DFT results

GeLa4S2Se (P2/m, monoclinic) by r2SCAN+rVV10 → CIELAB lightness L* 59, a* value 3, CIELAB b* 3, CIELAB chroma 4
SrSi(PO4)2 (C2/m) by DFT (r2SCAN) → C44 66.0 GPa, C55 58.2 GPa, C66 82.3 GPa, C15 -25.2 GPa, C25 -18.0 GPa, C35 -13.0 GPa
InRu4Ti3 (R-3m, rhombohedral) by DFT (r2SCAN) → mean Bader atomic volume of titanium 9.2 Å3, mean Bader atomic volume of ruthenium 19.1 Å3, mean Bader atomic volume of indium 15.0 Å3
Ca5Sn2Te2 (Cmce, orthorhombic) by r2SCAN + spin-orbit coupling → spin-orbit-induced spin splitting in the valence band 0.00 meV, linear spin-splitting coefficient for holes 0.00 eV Å, conduction-electron spin splitting 0.00 meV, SOC-induced spin-splitting parameter α (conduction band) 0.00 eV Å